Pd3Ag (#139) was studied in r2SCAN meta-GGA, where its reflectance at 450 nm equals 59 %, its reflectance at 550 nm equals 65 %, its reflectance at 633 nm equals 67 % and its reflectance at 650 nm equals 67 %.